Calculated properties

r²SCAN+rVV10 gives amorphous Zn58Ga24Si18 oxide (remark: a learned potential made the glass) a phonon heat capacity C_v(500 K) in the harmonic approximation of 0.625 kJ/(kg K) and a phonon heat capacity C_v(600 K) in the harmonic approximation of 0.648 kJ/(kg K). r²SCAN+rVV10 predicts that amorphous Si60Al32Zr8 oxynitride with 51% N (remark: a learned potential made the glass; this method failed its lab check; its conductivities tend to be low) has a κ_AF at room temperature of 1.17 W m⁻¹ K⁻¹ and a thermal diffusivity κ/(ρc) at room temperature of 0.545 mm²/s. r²SCAN+rVV10 gives amorphous Zr36Si35Hf23Ti6 oxide (remark: a learned potential made the glass; this method failed its lab check; its conductivities tend to be low) a thermal conductivity at 600 K from Allen-Feldman theory of 0.905 W m⁻¹ K⁻¹. r²SCAN+rVV10 predicts that amorphous B-H (41 at.% H, balance B, ρ = 1.820 g/cm³) (remark: a learned potential made the glass; the glass is under strong stress; this method failed its lab check; its conductivities tend to be low) has a κ_AF at room temperature of 0.766 W m⁻¹ K⁻¹ and a thermal diffusivity κ/(ρc) at room temperature of 0.321 mm²/s.